| Crystal | Symmetry | Functional | Atomic volume [A^3/atom] |
|---|---|---|---|
| orthorhombic Sr6Ir(CN2)2N3 | P21212 | r2SCAN | 17.6 |
| tetragonal Sc4RuRh3 intermetallic | I4/mmm | r2SCAN | 16.4 |
| monoclinic barium neodymium protactinium arsenide (Ba2NdPaAs4) | P2/m | r2SCAN+rVV10 | 30.5 |
| SrCaPd2 | P4/mmm | r2SCAN | 23.5 |